At the LDA on r2SCAN+rVV10 geometries level, a short-circuited Ir(111)/Hf0.5Zr0.5O2(111)/Ir(111) capacitor with the film in the ferroelectric Pca2_1 phase (6 cation planes thick, ordered alloy, fcc Ir strained to fit the film, abrupt single-domain model, polarization counted from cubic fluorite, with 1 O removed for each outermost cation at its top interface, polarized toward the top interface) (remark: not checked against measurements) shows a top-interface CBO shift from the stoichiometric-interface value of -0.81 eV.

According to LDA on r2SCAN+rVV10 geometries, a shorted MIM capacitor with a wurtzite AlN(0001) dielectric and Pt(111) electrodes (8 cation planes thick, fcc Pt strained to fit the film, abrupt single-domain model, with 1 N added for each outermost cation at its top interface, polarized toward the top interface) (remark: not checked against measurements; an electrode reconstructed; an electrode reconstructed in the reference capacitor) has a top-interface CBO shift from the stoichiometric-interface value of -1.05 eV.